{"formula": "clean Cu(111) surface", "case": "reaction HfCp(NMe2)3 → C11H22HfN3* + H* (by C-H scission; HfCp(NMe2)3 = (cyclopentadienyl)tris(dimethylamido)hafnium) at a full inhibitor layer of iodoethane (bound by EtI → C2H5* + I*; 2.7 per nm²), supercell area 1.48 nm², p_gas = 10 Pa", "xc": "transition-state theory on rev-vdW-DF2//r²SCAN+rVV10", "remark": "not checked against measurements; a product has no bond to the surface, and might desorb; an unconfirmed saddle; assumes that the H is carried off; the inhibitors move aside, over an unknown barrier; with estimated vibrations", "log10 of the net rate per site in s⁻¹ at 150 °C, ignoring competing reactions": -4.0, "log10 of the net rate per site in s⁻¹ at 250 °C, ignoring competing reactions": -3.7, "log10 of the net rate per site in s⁻¹ at 350 °C, ignoring competing reactions": -3.5}